First-principles data

With DFT (r2SCAN), we obtain for an interstitial O solute at the (101) twin grain boundary in C54-type TiSi2 (2.49 at./nm² of solute, a < b < c) a min. O-Si interatomic distance, d_min of 1.65 Å, an O solute Bader net charge of -1.77 e and a grain boundary expansion relative to the clean boundary, measured along the boundary normal of 0.16 Å.